{"formula": "InSbSe", "sg": "Pm", "xc": "r2SCAN+rVV10", "E_form [eV per atom]": -0.4}